r²SCAN+rVV10 gives the band of the bend of OH bonded to Hf and Si (one mode per cell) at the reacting site before the step O-HfCl3* + MeOH → O-HfCl2(OMe)* + HCl (earlier: HfCl4 binds at O-H and loses Cl as HCl) on α-cristobalite SiO2(101) with 4.9 single silanols per nm² (1.6 nm² cell) (remark: such values missed their lab check in r2SCAN+rVV10) a harmonic wavenumber of 1131 cm^-1 and a harmonic wavenumber after deuteration (H → D) of 869 cm^-1.
GGA-PBEsol predicts that the band of the bend of CH bonded to two C and three W (mixed with the C-C stretch of CH bonded to two C and two W; bend of CH bonded to two C and W; the 2nd highest in wavenumber of 3 such; one mode per cell) at the reacting site after the step RuCp2 → Ru(C5H5)* + C5H5* on pristine W(110) slab (cell area 1.1 nm²) (remark: such values missed their lab check in r2SCAN+rVV10; the product may have lower forms) has a harmonic wavenumber of 913 cm^-1.
PBEsol at r²SCAN's lattice gives a vanadium dopant on a Si site complexed with interstitial C in 4H-SiC (P63mc) (4H polytype, charge 0, Cs symmetry, local vibrational mode: the 3rd highest of 3, mostly of atoms other than the defect's C, in a phonon gap) (remark: its lab check passed, but had no case like this) a harmonic wavenumber of 654 cm^-1.
r²SCAN+rVV10 predicts that the band of the S-H stretch of weakly hydrogen-bonded SH2 bonded to Zn (the 3rd highest in wavenumber of 3 such; 2 modes per cell) at the reacting site before the step S-H* + SiMe3(NMe2) → S-SiMe3* + HNMe2 on zinc-blende ZnS(110), with one H2S for each top Zn, a third of them split into SH and H (1.2 nm² cell) has a harmonic vibrational frequency (intensity-weighted average) of 2310 cm^-1 and a harmonic wavenumber after deuteration (H → D) of 1661 cm^-1.
rev-vdW-DF2 predicts that the band of the bend of OH bonded to Ga and In (the lower in wavenumber of 2 such; one mode per cell) at the reacting site before the step O-H* + O-SiMe2(NMe2)* → (O)2SiMe2* + HNMe2 (earlier: SiMe2(NMe2)2 binds at O-H and loses NMe2 as HNMe2) on amorphous InGaZnO4 with 6.9 OH per nm² (1.2 nm² cell) (remark: such values missed their lab check in r2SCAN+rVV10; one small patch, and a learned potential made the glass) has a harmonic wavenumber of 987 cm^-1.
rev-vdW-DF2 predicts that the band of the twist of CH2 bonded to two C (mixed with the twist of CH2 bonded to C and Si; one mode per cell) at the reacting site after the step N-H* + Si(nPr)(OMe)3 → N-Si(nPr)(OMe)2* + MeOH on β-Si3N4(0001) with surface densities of 6.0 nm⁻² for NH2 and 6.0 nm⁻² for NH (cell area 1.5 nm²) (remark: such values missed their lab check in r2SCAN+rVV10; the product may have lower forms) has a harmonic wavenumber of 1287 cm^-1.
r²SCAN+rVV10 gives the band of the Si-H stretch of SiH2 bonded to Cl and Ge (the higher in wavenumber of 2 such; one mode per cell) at the reacting site after the step SiH2Cl2(g) → SiH2Cl* + Cl* (at two bonded surface atoms (bare Si and bare Ge)) on otherwise H-terminated Si(110) (cell area 1.3 nm²) (remark: the product may have lower forms) a harmonic wavenumber of 2254 cm^-1, an anharmonic vibrational frequency in the Morse approximation of 2176 cm^-1 and a harmonic wavenumber after deuteration (H → D) of 1625 cm^-1.
rev-vdW-DF2 gives the band of the bend of OH bonded to two Hf (the lower in wavenumber of 2 such; one mode per cell) at the reacting site before the step O-H* + Ru(EtCp)(dmpd) → O-Ru(EtCp)* + Hdmpd (dmpd = 2,4-dimethylpentadienyl) on hydroxylated m-HfO2(-111) (2.3 terminal OH and 2.3 μ-OH per nm²) (cell area 1.3 nm²) (remark: such values missed their lab check in r2SCAN+rVV10) a harmonic wavenumber of 947 cm^-1.
r²SCAN+rVV10 predicts that a loss peak (mostly the O-H stretch of hydrogen-bonded OH bonded to three Al) in the infrared difference spectrum (after less before, reacting groups only, field normal to the surface, 20 cm-1 line width) of the step O-H* + SiMe3(NMe2) → O-SiMe3* + HNMe2 on hydroxylated (1-102) face of α-Al2O3 with 4.1 singly coordinated and 4.1 multiply coordinated OH groups per nm² (cell area 1.2 nm²) (remark: such values missed their lab check in r2SCAN+rVV10; the product may have lower forms) has a harmonic wavenumber of 2858 cm^-1.
HSE06 at r²SCAN's lattice predicts that a C dopant on an O site complexed with a Si dopant on a Hf site in ordered Hf0.5Zr0.5O2 (Pc) (polar orthorhombic phase, Hf and Zr in alternate (001) planes, charge -2, at a 4-fold site of O, C1 symmetry, local vibrational mode: the highest of 3) (remark: its lab check passed, but had no case like this; the structure may be metastable in r2SCAN) has a harmonic wavenumber of 908 cm^-1.
HSE06 at r²SCAN's lattice gives a N dopant on a P site complexed with a Si dopant on an In site in ZB InP (charge +1, C3v symmetry, local vibrational mode: the 3rd highest of 6) (remark: may lie within the host's longitudinal optical band) a vibrational wavenumber in the harmonic approximation using a cell with 64 sites and a single k point of 360 cm^-1.
r²SCAN+rVV10 predicts that the band of the C-H stretch of CH3 bonded to N (the lower in wavenumber of 2 such; one mode per cell) at the reacting site after the step SiMe3(NMe2) → SiMe3* + NMe2* on bare m-ZrO2(-111) (cell area 1.3 nm²) (remark: such values missed their lab check in r2SCAN+rVV10; the product may have lower forms) has a harmonic wavenumber of 2765 cm^-1, an anharmonic vibrational frequency in the Morse approximation of 2633 cm^-1 and a harmonic wavenumber after deuteration (H → D) of 2014 cm^-1.
rev-vdW-DF2 gives the band of the umbrella of CH3 bonded to Si (3 modes per cell) at the reacting site after the step SiMe3(NMe2) → SiMe3* + NMe2* on bare InAs(110) (1.6 nm² cell) (remark: the product may have lower forms) a harmonic vibrational frequency (intensity-weighted average) of 1215 cm^-1.
RPBE at r²SCAN's lattice predicts that a P dopant on a Ge site complexed with a F interstitial defect in zincblende Si0.5Ge0.5 (an ordered alloy, charge 0, C3v symmetry, local vibrational mode: the highest of 5, mainly a stretch of Si-F) has a vibrational wavenumber in the harmonic approximation using a cell with 64 sites and a single k point of 428 cm^-1.
rev-vdW-DF2 gives the band of the symmetric Ti-Cl stretch of Cl bonded to Ru and Ti (mixed with the Ti-Cl stretch of Cl bonded to two Ru and Ti; Ru-Ti stretch of Ti bonded to three Cl and Ru; one mode per cell) at the reacting site after the step TiCl4 → TiCl3* + Cl* on pristine Ru(0001) slab (cell area 1.0 nm²) (remark: such values missed their lab check in r2SCAN+rVV10; the product may have lower forms) a harmonic wavenumber of 321 cm^-1.
RPBE at r²SCAN's lattice gives Sc on Ga's site next to interstitial Be in wurtzite GaN (P63mc) (charge +2, Cs symmetry, local vibrational mode: the 2nd highest of 7) a harmonic wavenumber of 826 cm^-1.
r²SCAN predicts that an Al dopant on an Y site complexed with a Ge dopant on an Y site in cubic Y2O3 (Ia-3) (charge -1, C1 symmetry, local vibrational mode: the 3rd highest of 3 found about its light atoms, mostly of atoms other than the defect's Al) (remark: its lab check passed, but had no case like this; may lie within the host's longitudinal optical band) has a harmonic wavenumber of 631 cm^-1.
HSE06 at r²SCAN's lattice predicts that a C dopant on a La site in A-type La2O3 (charge +1, at a 4-fold site of O, 4-fold site of O and a 4-fold site of O, C1 symmetry, local vibrational mode: the 2nd highest of 6) (remark: its lab check passed, but had no case like this; the structure may be metastable in r2SCAN) has a harmonic wavenumber of 1380 cm^-1.
GGA-PBEsol predicts that the band of the symmetric C-H stretch of CH3 bonded to N (5 modes per cell) at the reacting site after the step Hf(NMe2)4 → Hf(NMe2)3* + NMe2* on pristine Ir(111) slab (cell area 1.0 nm²) (remark: such values missed their lab check in r2SCAN+rVV10; the product may have lower forms) has a harmonic vibrational frequency (intensity-weighted average) of 2837 cm^-1.
r²SCAN predicts that substitutional Sn complexed with interstitial C in diamond (C) (charge +1, Cs symmetry, local vibrational mode: the highest of 4 found about its light atoms) (remark: the defect has a further local mode, which wasn't calculated) has a harmonic wavenumber of 1970 cm^-1 and a harmonic wavenumber ν̃ with the defect's carbon-12 atom replaced by carbon-13 of 1924 cm^-1.
GGA-PBEsol gives the band of the S-H stretch of SH bonded to Ge (one mode per cell) at the reacting site before the step S-H* + HfCl4 → S-HfCl3* + HCl on Ge(100)-(2×1):H,SH (one of each per dimer, SH at the same end of every dimer in a row) (cell area 1.3 nm²) a harmonic wavenumber of 2580 cm^-1.
rev-vdW-DF2 gives the band of the symmetric N-H stretch of NH2 bonded to Hf (2 modes per cell) at the reacting site after the step N-H* + N-Hf(NH2)3* → (N)2Hf(NH2)2* + NH3 (earlier: HfCl4 binds at N-H and loses Cl as HCl, then NH3 replaces the grafted group's Cl with NH2, releasing HCl (three times)) on AlN(10-10), with one NH2 on each top Al and one H on each top N (0.9 nm² cell) (remark: the product may have lower forms) a harmonic vibrational frequency (intensity-weighted average) of 3372 cm^-1.